DFT (PBE) run on hexagonal SrP [P-62m] finished: ΔHf = -1.08 eV/atom
r2SCAN+rVV10 run on monoclinic potassium hydrogen sulfate [P21/m] finished: ΔHf = -1.70 eV/atom [experimental value: KHSO4 (Pbca): formation enthalpy = -1160.6 kJ/mol (298.15 K)]
r2SCAN meta-GGA run on triclinic Rb3Bi2Br9 [P1] finished: ΔHf = -1.36 eV/atom
r2SCAN+rVV10 run on monoclinic BeHF [C2/m] finished: ΔHf = -1.77 eV/atom
r2SCAN meta-GGA run on RbKSrBr4 [Imma] finished: ΔHf = -2.14 eV/atom
DFT (PBE) run on tetragonal Na2BeB6 [P4/mmm] finished: ΔHf = 0.08 eV/atom
r2SCAN+U run on monoclinic iron(II) fluoride [C2/m] finished: ΔHf = -2.46 eV/atom [experimental value: FeF2 (P42/mnm): formation enthalpy = -711.6 kJ/mol (298 K)]
r2SCAN+rVV10 run on rhombohedral Cs2Zr(BO3)2 [R-3m] finished: ΔHf = -2.84 eV/atom